Calculated properties

Calculations on outward diffusion of C at the Rh(100) surface (1.7 C atoms/nm², from its most stable site up to 2.15 Å deep to that on the surface) with RPBE + harmonic transition-state theory on rescaled rev-vdW-DF2 geometries and vibrations yield a base-10 logarithm of the rate constant in s⁻¹ at 200 °C of 7.5, a base-10 logarithm of the rate constant in s⁻¹ at 300 °C of 8.5 and a base-10 logarithm of the rate constant in s⁻¹ at 400 °C of 9.2.
With RPBE + harmonic transition-state theory on rescaled rev-vdW-DF2 geometries and vibrations, we obtain for B diffusion into the Al-terminated θ-CuAl<sub>2</sub>(001) surface (B coverage 1.4 atoms/nm², from the most stable surface site to the most stable subsurface site up to 2.15 Å deep) (remark: not checked against measurements) a base-10 logarithm of the rate constant in s⁻¹ at 200 °C of 2.5, a base-10 logarithm of the rate constant in s⁻¹ at 300 °C of 4.3 and a base-10 logarithm of the rate constant in s⁻¹ at 400 °C of 5.6.
With transition-state theory on ωB97M-V//PBE0-D3(BJ) with Lindemann falloff, we obtain for the gas-phase reaction CH3CH(CH3)NH2 → CH3CHCH2 + NH3 (remark: this method missed its lab check on main-group rates) a log10 of the rate constant in s⁻¹ at 300 °C in 100 Pa of N<sub>2</sub> of -12.5.
With RPBE + harmonic transition-state theory on rescaled rev-vdW-DF2 geometries and vibrations, we obtain for inward diffusion of H at the Ni-terminated δ-Ni2Si(100) surface (axes b < a < c, 1.9 H atoms/nm², from its most stable site up to 2.15 Å deep to that 2.15 to 4.3 Å deep, no tunneling) (remark: not checked against measurements) a base-10 logarithm of the rate constant in s⁻¹ at 200 °C of 7.5, a base-10 logarithm of the rate constant in s⁻¹ at 300 °C of 8.5 and a base-10 logarithm of the rate constant in s⁻¹ at 400 °C of 9.2.